DFT results

formula & symmetry & system & theory & theoretical band gap E$_{g}$ [eV] & expt. \\
\hline
ordered ZnTe$_{0.5}$Se$_{0.5}$ & R3m & - & DD-r²SCANH with spin-orbit coupling & 1.54 & ZnTe0.5Se0.5 (alloy, F-43m): band gap 2.12 eV \\
Ga$_{2}$SiSe & I$\bar{4}$2d & start: r²SCAN & GW (G₀W₀@r²SCAN) & 1.98 & - \\